DFT results

cobalt ferrite (Imma) | revPBE | net spin moment 0.4 μB/atom; vs measured: CoFe2O4 (spinel, Fd-3m): saturation moment per atom = 0.529 μB